r²SCAN predicts that Ba2(O2)F2 (space group I4/mmm) has a mass density of 5.43 g cm⁻³, an energy relative to the most stable decomposition products of 207 meV atom⁻¹ and an E_coh per atom of 4.85 eV atom⁻¹.
HSE06 gives Al2 Hg3 Te6 (space group C2) a theoretical minimum direct band gap of 1.29 eV.
r2SCAN+U gives Ca3 Fe2 O5 (space group P1) a theoretical minimum direct band gap of 2.37 eV.
the learned potential PET-OMATPES, at its own relaxed structure and not DFT's gives Ba2 Mn1 O6 Pt1 (space group Fm-3m) a volume V from ML-potential-only geometry optimization of 12.64 Å³ per atom, a ΔE_f (MLIP-only relaxation) of -2.067 eV atom⁻¹ and a ML-predicted energy above hull at the ML-relaxed geometry of 99 meV atom⁻¹.
LAK gives Na5 P1 Si1 Zn1 (space group P-6m2) an average volume per atom of 21.4 Å³ per atom.
r²SCAN predicts that Fe4 Hf1 Mg1 (space group F-43m) has a magnetic moment of 1.36 Bohr magnetons per atom.
r2SCAN+rVV10 gives YAuSn (space group P63mc) a mass density of 9.66 g cm⁻³, an E_coh per atom of 4.80 eV atom⁻¹ and a DOS at E_F of 0.121 per eV per atom.
r2SCAN+rVV10 gives Pb(OH)2·H2O (space group P4bm) a magnetic moment of 0.00 Bohr magnetons per atom.
DD-r2SCANH with spin-orbit coupling predicts that Al1 B1 Ba1 O4 (space group P63) has a DD-r2SCANH minimum direct gap minus fundamental gap of 0.10 eV.
HSE06 predicts that BiBO3 (space group R3m) has a theoretical minimum direct band gap of 4.86 eV.
r2SCAN+D4 gives Cl6 H4 N2 Si3 (space group P1) a magnetic moment of 0.00 Bohr magnetons per atom.
r2SCAN+U gives Cr1 O4 Os1 (space group I41md) a mass density of 8.14 g cm⁻³.